## Sc4InGeC2(11-20) surface in P-6m2, 8.2 Å film
HSE12+SOC results
E_vac − E_F: 2.95 eV

## CuPtSb(110) surface in F-43m, 10.7 Å film
HSE06 results
E_vac − E_F: 4.78 eV

## RuCo2GeSi2 in P4mm, (110) surface, 4.1 Å film
HSE06 results
remark: doubtful
E_vac − E_F: 4.65 eV

## CoPdAu2Sn4(010) surface in C2/m, 10.3 Å film
WC results
E_vac − E_F: 4.45 eV

## TiMoN(110) surface in I4_1md, 7.4 Å film
WC results
E_vac − E_F: 3.12 eV

## La4PdZn in P4/mcc, (101) surface, 4.7 Å film
PBEsol results
E_vac − E_F: 2.88 eV

## Hf2MoSi2(100) surface in P4/mbm, 9.9 Å film
PBEsol results
E_vac − E_F: 4.15 eV

## HfNi2B2(100) surface in I4/mmm, 6.8 Å film
HSE06 results
E_vac − E_F: 4.29 eV